DFT results

GAM predicts that Rh<sub>20</sub>Cr<sub>3</sub>V [No. 42] (remark: doubtful: it includes the strain energy of another functional's geometry) has an energy of mixing from CrRh5 and VRh5 in the P-62m structure of -1.108 meV/atom.